Computed values

| compound | space group | case | method | theoretical energy band gap [eV] |
|---|---|---|---|---|
| tetragonal Rh4Zn3Bi | I4/mmm, #139 | - | PBEsol | 0.00 |
| monoclinic HfZr2S2Te4 | Cm, #8 | (001) in-plane biaxial strain of +1.2% | SG4 | 0.00 |
| tetragonal Ca3Sc2O6 | I4/mmm, #139 | lattice parameters set to Ca3Ga2O6 values | HSE06 | 4.51 |
| C4H20B4Cl2N2O6 | P-1 | +2.4% uniaxial strain along [010] | HSE06+D3 | 5.38 |
| monoclinic ordered In0.6Ga0.4Sb0.2As0.8 | Cm, #8 | - | HSE06 | 0.23 |
| tetragonal europium hydride chloride | P4/nmm, #129 | - | PBE0 | 2.69 |
| Mg2CuAlS4 | I-42m | - | PBEsol | 2.04 |
| trigonal Ge2In2S5 | P-3m1, #164 | - | HSE03 | 0.77 |